First-principles data

Compound & Symmetry & System & Method & Volume [Å³ per atom] \\
\hline
tetragonal TiMgN₂ & #141 & - & MACE-MPA-0 (machine-learned potential) & 9.9 \\
cubic BiNiHf & #216 & (110) biaxial strain, ε = +3% & SevenNet-0 (machine-learned potential) & 20.7 \\
rhombohedral In₂Sc₃Y₂N₇ & #160 & (0001) biaxial strain, ε = -1.5% & r²SCAN+D3(BJ) & 12.2 \\
orthorhombic ZrGe & #63 & - & GGA-PBEsol & 18.3 \\